Computed values

r2SCAN+rVV10 gives SrBi<sub>2</sub>O<sub>4</sub> [R-3m, No. 166] a band gap pressure coefficient of -64.8 meV/GPa, a calculated dE_g/d ln V of 2.89 eV, a calculated a<sub>V</sub> (lowest direct gap) of 3.70 eV and an inverse volume compressibility of 44.6 GPa.

r2SCAN+rVV10 predicts that C<sub>4</sub>H<sub>12</sub>N<sub>2</sub>S<sub>2</sub>Zn [C2/c, No. 15] has a band gap pressure coefficient of 195 meV/GPa, a calculated dE_g/d ln V of -2.17 eV, a calculated a<sub>V</sub> (lowest direct gap) of -2.09 eV and an inverse volume compressibility of 11.2 GPa.

r2SCAN meta-GGA gives KGaH<sub>4</sub> [Pnma, No. 62] a band gap pressure coefficient of 17.1 meV/GPa, a calculated dE_g/d ln V of -0.23 eV, a calculated a<sub>V</sub> (lowest direct gap) of -1.09 eV and an inverse volume compressibility of 13.4 GPa.

r2SCAN meta-GGA predicts that La<sub>4</sub>N<sub>2</sub>Se<sub>2</sub>S [C2/m, No. 12] has a band gap pressure coefficient of -59.8 meV/GPa, a calculated dE_g/d ln V of 3.39 eV, a calculated a<sub>V</sub> (lowest direct gap) of 3.39 eV and an inverse volume compressibility of 56.6 GPa.

r2SCAN+rVV10 gives Ba<sub>2</sub>MgAs<sub>2</sub> [Ibam, No. 72] a band gap pressure coefficient of -48.0 meV/GPa, a calculated dE_g/d ln V of 1.99 eV, a calculated a<sub>V</sub> (lowest direct gap) of 1.99 eV and an inverse volume compressibility of 41.4 GPa.

r2SCAN+rVV10 predicts that Cs<sub>3</sub>SnPSe<sub>7</sub> [P-1, No. 2] has a band gap pressure coefficient of 8.0 meV/GPa, a calculated dE_g/d ln V of -0.11 eV and an inverse volume compressibility of 13.9 GPa.

r2SCAN meta-GGA predicts that Ca<sub>7</sub>TaSi<sub>2</sub>N<sub>9</sub> [P2<sub>1</sub>/m, No. 11] has a band gap pressure coefficient of -2.1 meV/GPa, a calculated dE_g/d ln V of 0.23 eV, a calculated a<sub>V</sub> (lowest direct gap) of 0.23 eV and an inverse volume compressibility of 108 GPa.

r2SCAN+U predicts that Ni<sub>2</sub>FeNbO<sub>6</sub> [R3, No. 146] has a band gap pressure coefficient of -3.7 meV/GPa, a calculated dE_g/d ln V of 0.70 eV, a calculated a<sub>V</sub> (lowest direct gap) of 0.66 eV, a d ln M/d ln V of 0.09 and an inverse volume compressibility of 192 GPa.

r2SCAN meta-GGA gives AgN3O4 [Pbca] a band gap pressure coefficient of -38.0 meV/GPa, a calculated dE_g/d ln V of 0.64 eV, a calculated a<sub>V</sub> (lowest direct gap) of 0.64 eV and an inverse volume compressibility of 16.9 GPa.

r2SCAN+rVV10 predicts that Au(AsF6)2 [P-1] has a band gap pressure coefficient of 6.9 meV/GPa, a calculated dE_g/d ln V of -0.14 eV, a calculated a<sub>V</sub> (lowest direct gap) of -0.14 eV, a d ln M/d ln V of -0.02 and an inverse volume compressibility of 19.5 GPa.

r2SCAN+rVV10 predicts that C<sub>4</sub>H<sub>14</sub>CdCl<sub>2</sub>N<sub>2</sub>O<sub>5</sub>S [P2<sub>1</sub>, No. 4] has a band gap pressure coefficient of 92.5 meV/GPa, a calculated dE_g/d ln V of -2.49 eV, a calculated a<sub>V</sub> (lowest direct gap) of -2.48 eV and an inverse volume compressibility of 26.9 GPa.

r2SCAN+U predicts that AgNiCo<sub>2</sub>F<sub>8</sub> [Cmmm, No. 65] has a band gap pressure coefficient of 7.3 meV/GPa, a calculated dE_g/d ln V of -0.82 eV, a calculated a<sub>V</sub> (lowest direct gap) of -0.82 eV, a d ln M/d ln V of 0.04 and an inverse volume compressibility of 113 GPa.